WC gives In3 Te2 [R-3m] (at 1 gigapascals) a density of states within about 0.2 eV of the Fermi level of 0.345 states/eV per atom. HSE03 gives Mn4 Ti1 V1 [P-3m1] a density of states within about 0.4 eV of the Fermi level of 0.997 states/eV per atom. HSE06 predicts that K2NiF4-type Ca2GeO4 [I4/mmm] has a lattice constant a of 3.734 Å, a lattice constant c of 11.72 Å, a density of 4.406 g/cm³, a mean distance to the nearest neighbour of 1.987 Å, a shortest distance from Ca to its first shell of neighbours of 2.267 Å and a longest distance from Ca to its first shell of neighbours of 2.646 Å. In experiments on it, a = 3.7, c = 11.88 Å (K2NiF4 type, 298 K, X-ray powder diffraction) and the density is 4.42 g/cm³ (K2NiF4 type, 298 K, X-ray density, X-ray powder diffraction). LDA predicts that As1 Mg2 P3 Sn2 [C2] has a mean electron effective mass of 0.11 m_e. GW (G0W0@PBE) gives MgZnO2 [I-42d] (+1.5% biaxial strain in the (001) plane) a calculated band gap of 3.72 eV. When Mg0.5Zn0.5O (alloy) is measured, the band gap is 4.5 eV (film). r2SCAN predicts that C1 Sc6 [P-31m] has a density of 2.990 g/cm³, a lattice constant a of 5.758 Å, a lattice constant c of 5.449 Å and a mean distance from the Sc site to its first shell of neighbours of 2.261 Å. PBEsol gives Co2 Fe5 Pt1 [R3m] (at the lattice parameters of Fe5Co2Ni) a density of states within about 0.2 eV of the Fermi level of 0.985 states/eV per atom, a spin polarisation near the Fermi level of -40.86 % and a largest spin moment on one atom of 2.621 μB. HSE06 gives Cd1 Ga4 Se7 [C2/c] a calculated smallest direct gap of 1.008 eV. PBEsol predicts that As2 La2 S1 Sc4 [Cm] (-0.8% (001) biaxial strain) has a volume of 22.8 Å³/atom. MACE-MPA-0+D3(BJ) (machine-learned potential) predicts that ordered AlP0.875As0.125 [Fmm2] (remark: without LO-TO splitting) has a highest zone-center phonon frequency of 440 cm-1. r2SCAN+SOC predicts that TaCo2Ga [P4/mmm] has a density of states within about 0.2 eV of the Fermi level of 0.384 states/eV per atom, a largest spin moment on one atom of 1.151 μB and a largest orbital moment on one atom, in size of 0.042 μB. PBEsol gives Co1 Cu8 Ni2 Ru1 [I4/mmm] a net magnetic moment of 0.23 μB/atom. vdW-DF-cx predicts that Cd3 Fe2 Y4 [P2/m] (spins antiparallel between neighbouring (010) planes) has a density of states within about 0.4 eV of the Fermi level of 0.954 states/eV per atom and a largest spin moment on one atom of 1.057 μB. r2SCAN+rVV10 predicts that Al1 In1 Pt2 Ta2 [P-4m2] (remark: doubtful) has a hole mass (harmonic mean over directions) of 0.224 m_e. AM05 gives Au2 Co1 Cu3 Sn6 [P3m1] a density of states within about 0.4 eV of the Fermi level of 0.453 states/eV per atom. TM gives Al1 Bi2 I1 S4 [C2/m] an onset of strong absorption (10 per μm) of 2.458 eV, a reflectance at 589 nm of 33.94 %, a refractive index at 589 nm of 3.785, an extinction coefficient at 589 nm of 0.145, a refractive index at 193 nm of 1.610 and an extinction coefficient at 193 nm of 1.373. PBEsol predicts that Li6 O6 U1 [R-3m] (+1% (0001) biaxial strain) (remark: doubtful) has a hole mass (harmonic mean over directions) of 2.499 m_e. BEEF-vdW gives Ag5 Co2 Ru3 [R-3m] a net magnetic moment of 0.81 μB/atom. PBEsol predicts that B1 Ga1 N2 [P3m1] (-2% (0001) biaxial strain) has a strain normal to the (0001) plane of 0.635 %. rVV10 predicts that Br4 Mo1 [C2/m] (-0.8% strain applied along the [001] axis) has a largest spin moment on one atom of 0.754 μB, an energy relative to the unstrained cell of 0.137 meV/atom and a uniaxial stress, positive in tension of -0.132 GPa. PBEsol gives Al6 Ti1 W2 [C222] (at 6 gigapascals) a volume of 14.9 Å³/atom. AM05 gives Re5Si [Cmmm] (on the lattice of Re5Ga) a density of states within about 0.2 eV of the Fermi level of 1.022 states/eV per atom. PBEsol predicts that Mg2 O7 Ta2 [C2/m] (-1% strain applied along the [100] axis) has an onset of strong absorption (10 per μm) of 4.518 eV, a reflectance at 589 nm of 11.86 %, a refractive index at 589 nm of 2.050, an extinction coefficient at 589 nm of 0.000, a refractive index at 193 nm of 2.430 and an extinction coefficient at 193 nm of 0.739. r2SCAN+rVV10 gives MoSn3S4Se4 [Pm] a density of states within about 0.4 eV of the Fermi level of 0.267 states/eV per atom. mBEEF gives Ca2 Ni1 O4 [I4/mmm] (spin polarisation off) a calculated band gap of 0.00 eV. LAK gives S4 Se1 Te1 Ti3 [P3m1] (at 8 gigapascals) a density of states within about 0.2 eV of the Fermi level of 0.297 states/eV per atom. PBEsol predicts that In4Ga3N2As5 [R3m] has a volume of 22.1 Å³/atom. PET-OMat-S (machine-learned potential) gives Ag2 Ir1 Ni1 [I4/mmm] a bulk modulus of 153 GPa. rev-vdW-DF2 gives Br3 Cl1 Ge4 O4 Zn2 [P1] (at 2 gigapascals) a volume of 17.6 Å³/atom. HSE06 gives Co4 Ge3 Si3 Ti6 [Amm2] a density of states within about 0.4 eV of the Fermi level of 0.513 states/eV per atom. r2SCAN+rVV10 predicts that Ag9 Zn2 [C2/m] (remark: doubtful: it includes the strain energy of another functional's geometry) has a formation energy of -0.01 eV/atom. OFR2 gives Ti4AlC2O [P-6m2] a volume of 11.8 Å³/atom.